Computed values

Compound & Space group & Method & Result \\
\hline
monoclinic erbium pyrosilicate (Er2Si2O7) & C2/m & PBE & ΔE_f -3.24 eV/atom \\
tetragonal NaLiBa2H6 & P4/mmm & r2SCAN & theoretical band-gap energy 2.59 eV \\
NaBaBO3 & C2/m & PBE & density 4.35 g/cm^3; cohesive energy 5.61 eV/atom \\
Na2FeH5 & Cm & r2SCAN & magnetic moment 0.00 μB per atom \\
hexagonal Ti2Ga & P6_3/mmc & r2SCAN & ΔE_f -0.33 eV/atom \\
rhombohedral BaMnS6 & R-3 & r2SCAN & maximum local magnetic moment 2.85 μ_B; μ_0M_s 0.00 T; ferromagnetic stabilization energy relative to the lowest competing magnetic order -49 meV per magnetic atom \\
cubic NaSrTlSn & F-43m & r2SCAN & atomic volume 30.3 Å³/atom \\
Ca2BC2 & I4/mmm & r2SCAN & atomic volume 15.4 Å³/atom \\
LiAlO2 & I-42d & HSE06 & theoretical band-gap energy 6.96 eV \\
triclinic AgPtBr5 & P-1 & r²SCAN+rVV10 & density 6.12 g/cm^3; signed distance to the hull of all other phases (positive above) 12 meV atom⁻¹; cohesive energy 2.75 eV/atom \\
cubic rubidium magnesium hydride (RbMgH3) & Pm-3m & r2SCAN & magnetic moment 0.00 μB per atom \\
hexagonal CaSnN2 & P6_3/mmc & r2SCAN & magnetic moment 0.00 μB per atom \\